Computed values

FePtNi2 [I4/mmm]
functional: PET-OMat-S (machine-learned potential)
remark: without LO-TO splitting
ω_max(Γ): 248 1/cm

copper tin chloride (Cu2SnCl6) [R3], two-dimensional structure, 2L
functional: r2SCAN+D3(BJ)
computed smallest direct gap: 1.024 eV

Zr-Rh-In compound Zr2Rh2In [P4/mbm]
functional: r2SCAN+D3(BJ)-ATM+SOC
heat of formation: -0.79 eV per atom

Sr-Mg-Ag compound Sr4Mg3Ag [P4/mmm], (110) slab, thickness t = 11.4 Å
functional: HISS
remark: doubtful: it includes the strain energy of another functional's geometry
surface formation energy: 0.49 J m⁻²

PbB4O7 (lead tetraborate) [Pmn21], gallium substituting for lead, 1 of 4 replaced
functional: hybrid DFT (HSE06)
substitutional energy: 1.40 eV

ScPtAg [P4/nmm], (100) surface, 8.7 Å film
functional: rev-vdW-DF2
remark: doubtful: it includes the strain energy of another functional's geometry
surface formation energy: 1.70 J m⁻²

titanium nickel germanide (TiNi6Ge) [P4/mmm], neutral germanium antisite on the titanium site, simulation box of 32 atoms
functional: DFT (r2SCAN)
average outward displacement of the defect's nearest neighbors: -0.007 Å
maximum atomic displacement in the host lattice: 0.037 Å

IrRhNiAl3 [P3m1], neutral Ni vacancy, 36-atom cell, from the pure elements
functional: PET-OMat-S (machine-learned potential)
E_form: 0.81 eV

zinc indium fluoride (ZnInF6) [R-3], (11-20) slab, thickness t = 10.5 Å
functional: DFT (r2SCAN)
surface formation energy: 0.59 J m⁻²

TaPt2Ni [Pmmn], (100) surface, 6.6 Å film
functional: DFT-PBEsol
density of states within about 0.2 eV of the Fermi energy: 0.480 states/eV per atom

magnesium zinc arsenide (Mg2ZnAs2) [P3m1], beryllium substituting for magnesium (6-fold site), 1 of 12 replaced
functional: hybrid DFT (HSE06)
computed maximum bandgap in the neighbourhood of the Fermi energy: 1.197 eV
computed E_gap (HOMO-LUMO): 1.197 eV

Pb3Se2Te [P2/m], (110) slab, thickness t = 11.4 Å
functional: DFT (r2SCAN)
EA: 4.06 eV

TiRu6Si5 [Cmmm], (010) surface, 12.4 Å film
functional: r2SCAN+SOC
remark: doubtful
density of states within about 0.2 eV of the Fermi energy: 0.280 states/eV per atom

W-Al compound WAl5 [P6322], iron substituting for tungsten, 1 of 6 replaced
functional: r2SCAN+rVV10
density of states within about 0.4 eV of the Fermi energy: 0.228 states/eV per atom

Ta5Ru6Cu [Immm], neutral H interstitial, 24-atom cell
functional: hybrid DFT (HSE06)
density of states within about 0.4 eV of the Fermi energy: 0.297 states/eV per atom

Y2Ni4AlSi3 [P-4m2], neutral Si vacancy (4-fold site), 30-atom cell
functional: DFT (r2SCAN)
average outward displacement of the defect's nearest neighbors: -0.008 Å
maximum atomic displacement in the host lattice: 0.028 Å

tin germanide (SnGe) [R-3m], aluminum substituting for tin (next to 4 Ge), 1 of 16 replaced
functional: AM05
density of states within about 0.4 eV of the Fermi energy: 0.120 states/eV per atom

indium gallium antimonide (In4Ga3Sb7) [I-4m2], aluminum substituting for gallium (site 2 of 2), 1 of 6 replaced
functional: DFT (LDA)
computed E_gap (HOMO-LUMO): 0.000 eV

copper molybdate-III, (100) slab, thickness t = 13.9 Å
functional: TM
remark: not the ground state
total magnetic moment per atom: 0.16 μB per atom

La3GeN, (100) film, about 10 Å thick (on the ordered crystal's own axes)
functional: PBEsol+SOC
density of states within about 0.2 eV of the Fermi energy: 0.799 states/eV per atom

LiZrCu3Au [R3m]
functional: DFT-PBEsol
density of states within about 0.4 eV of the Fermi energy: 0.549 states/eV per atom

Sr2CuO3 (distrontium cuprate) [Immm], palladium substituting for copper, 1 of 5 replaced
functional: BEEF-vdW
density of states within about 0.4 eV of the Fermi energy: 0.112 states/eV per atom

magnesium cadmium selenide (Mg2Cd3Se5) [I-4m2], bismuth substituting for selenium (site 1 of 3), 1 of 25 replaced
functional: r2SCAN+rVV10
remark: doubtful: it includes the strain energy of another functional's geometry
substitutional energy: 3.02 eV

Ti-Ta-Nb-Rh compound TiTaNbRh [F-43m]
functional: DFT-PBEsol
C44: 66.93 GPa
ν (Hill average): 0.329
polycrystalline longitudinal elastic wave velocity vl: 5.270 km s⁻¹
isotropic aggregate VS: 2.659 km s⁻¹
θD from the mean sound velocity: 354.1 K